Computed values

* LaMgPtAl intermetallic in Cmc2<sub>1</sub>, No. 36: r2SCAN NN Pt–Al separation 2.65 Å, NN Mg–Pt separation 2.67 Å, NN La–Pt separation 2.90 Å
* GdCrVO<sub>6</sub> (gadolinium chromium vanadium oxide) in Cc, No. 9: r2SCAN+U NN Cr–O separation 1.77 Å, NN V–O separation 1.79 Å, NN Gd–O separation 2.28 Å
* La<sub>2</sub>NiPtSi<sub>4</sub> (lanthanum nickel platinum silicide) in Amm2, No. 38: r2SCAN NN Ni–Si separation 2.39 Å, NN Pt–Si separation 2.39 Å, nearest-neighbour Si–Si distance 2.43 Å, NN La–Si separation 3.19 Å
* K<sub>4</sub>Ta<sub>2</sub>O<sub>7</sub> (potassium tantalum oxide) in C2/m, No. 12: r2SCAN NN Ta–O separation 1.82 Å, NN K–O separation 2.57 Å
* Sc<sub>3</sub>PuS<sub>4</sub> (scandium plutonium sulfide) in R-3m, No. 166: r2SCAN NN Sc–S separation 2.60 Å, NN Pu–S separation 2.81 Å
* TaIrCuGa intermetallic in F-43m, No. 216: r2SCAN NN Ir–Ga separation 2.66 Å, NN Ta–Cu separation 2.66 Å
* FeB2 in Pnma: r2SCAN nearest-neighbour B–B distance 1.73 Å, NN Fe–B separation 2.01 Å
* Rh2AgB in R3m: r2SCAN NN Rh–B separation 2.10 Å, NN Rh–Ag separation 2.87 Å
* Nb<sub>12</sub>NiGa<sub>3</sub> intermetallic in Pmmm, No. 47: r2SCAN nearest-neighbour Nb–Nb distance 2.45 Å, NN Nb–Ni separation 2.83 Å, NN Nb–Ga separation 2.84 Å
* Ga2TeS2 in Cc: r2SCAN NN Ga–S separation 2.33 Å, NN Ga–Te separation 2.53 Å
* LaAuTe<sub>2</sub> (lanthanum gold telluride) in Pm, No. 6: r2SCAN+rVV10 NN Au–Te separation 2.65 Å, NN La–Te separation 3.33 Å
* BaSrCu intermetallic in Pm, No. 6: r2SCAN+rVV10 nearest-neighbour Cu–Cu distance 2.42 Å, NN Sr–Cu separation 3.04 Å, NN Ba–Cu separation 3.19 Å
* KNO<sub>2</sub> in P2<sub>1</sub>/c, No. 14: r2SCAN NN N–O separation 1.26 Å, NN K–O separation 2.75 Å
* Sr2MgZn5 in Cmcm: r2SCAN nearest-neighbour Zn–Zn distance 2.58 Å, NN Mg–Zn separation 2.81 Å, NN Sr–Zn separation 3.24 Å
* KInB<sub>2</sub>F<sub>8</sub> in P-3, No. 147: r2SCAN NN B–F separation 1.40 Å, NN K–F separation 2.63 Å, NN In–F separation 3.01 Å
* Ca<sub>2</sub>GaVO<sub>6</sub> (calcium gallium vanadium oxide) in P2<sub>1</sub>/c, No. 14: r2SCAN NN V–O separation 1.87 Å, NN Ga–O separation 1.96 Å, NN Ca–O separation 2.33 Å
* FeCo<sub>4</sub>Al intermetallic in C2/m, No. 12: r2SCAN nearest-neighbour Co–Co distance 2.39 Å, NN Fe–Co separation 2.45 Å, NN Co–Al separation 2.49 Å
* SrMn<sub>2</sub>Sb<sub>2</sub> (strontium manganese antimonide) in P-3m1, No. 164: r2SCAN+rVV10 NN Mn–Sb separation 2.71 Å, NN Sr–Sb separation 3.34 Å
* PbYPuO<sub>6</sub> (lead yttrium plutonium oxide) in P-31c, No. 163: r2SCAN+U NN Pu–O separation 2.01 Å, NN Y–O separation 2.27 Å, NN Pb–O separation 2.55 Å
* Sc<sub>2</sub>ZrF<sub>11</sub> (scandium zirconium fluoride) in Ibam, No. 72: r2SCAN NN Sc–F separation 2.03 Å, nearest-neighbour F–F distance 2.04 Å, NN Zr–F separation 2.11 Å
* AuTi<sub>4</sub>C<sub>2</sub>P in P-6m2, No. 187: r2SCAN NN Ti–C separation 2.13 Å, NN Ti–P separation 2.50 Å, NN Ti–Au separation 2.84 Å
* CeFeSi2 in P-1: r2SCAN NN Fe–Si separation 2.28 Å, NN Ce–Si separation 2.95 Å
* K<sub>3</sub>SbS<sub>3</sub> in P2<sub>1</sub>3, No. 198: r2SCAN+rVV10 NN Sb–S separation 2.44 Å, NN K–S separation 3.12 Å
* Li<sub>3</sub>Pt<sub>2</sub>In<sub>3</sub> intermetallic in R3m, No. 160: r2SCAN NN Li–In separation 2.67 Å, NN Pt–In separation 2.74 Å, nearest-neighbour Li–Li distance 2.76 Å
* TlPb<sub>2</sub>InF<sub>8</sub> (thallium lead indium fluoride) in P2/m, No. 10: r2SCAN NN In–F separation 2.10 Å, NN Pb–F separation 2.43 Å, NN Tl–F separation 2.69 Å
* Ca<sub>2</sub>Rh<sub>2</sub>Zn<sub>3</sub> intermetallic in C2/m, No. 12: r2SCAN NN Rh–Zn separation 2.53 Å, NN Ca–Rh separation 2.90 Å
* NpRu2Si2 in I4/mmm: r2SCAN NN Ru–Si separation 2.38 Å, NN Np–Ru separation 3.19 Å
* Pd<sub>4</sub>InSb<sub>3</sub> (palladium indium antimonide) in Imm2, No. 44: r2SCAN NN Pd–Sb separation 2.69 Å, NN Pd–In separation 2.77 Å
* Zr<sub>2</sub>Mn<sub>3</sub>Al intermetallic in P6<sub>3</sub>/mmc, No. 194: r2SCAN nearest-neighbour Mn–Mn distance 2.55 Å, NN Mn–Al separation 2.64 Å, NN Zr–Mn separation 3.05 Å
* Cu<sub>5</sub>Au intermetallic in Cmmm, No. 65: r2SCAN nearest-neighbour Cu–Cu distance 2.51 Å, NN Cu–Au separation 2.61 Å
* MnIn<sub>2</sub>Br<sub>4</sub> (manganese indium bromide) in Fddd, No. 70: r2SCAN+U+rVV10 NN Mn–Br separation 2.50 Å, NN In–Br separation 3.22 Å
* Pt6 Rh1 Sc1 in P4/mmm: r2SCAN nearest-neighbour Pt–Pt distance 2.75 Å, NN Rh–Pt separation 2.78 Å, NN Sc–Pt separation 2.78 Å